short-circuited CoSi2(001)/Hf0.5Zr0.5O2(001)/CoSi2(001) capacitor with a ferroelectric Pca2_1 film and Si-terminated electrodes, 8 cation planes thick, ordered alloy, fluorite-type CoSi2 strained to fit the film, abrupt single-domain model, polarization counted from cubic fluorite, with 1/2 H added for each outermost cation at its top interface, polarized away from the top interface by PBEsol with a finer k-mesh on r2SCAN+rVV10 geometries (remark: not checked against measurements; the electrode is strained by up to 5.1%; includes any change in the interface's reconstruction) → ΔE relative to the stoichiometric interface, H2 reference at 0 K, uncorrected -0.45 eV per H added
capacitor stack at 0 V (film: wurtzite AlN (0001), both electrodes: Ru (0001)), 8 cation planes thick, hcp Ru strained to fit the film, abrupt single-domain model, with 1/3 H added for each outermost cation at its top interface, polarized away from the top interface by PBEsol on r2SCAN+rVV10 geometries (remark: not checked against measurements; includes any change in the interface's reconstruction) → ΔE relative to the stoichiometric interface, H2 reference at 0 K, uncorrected 0.21 eV per H added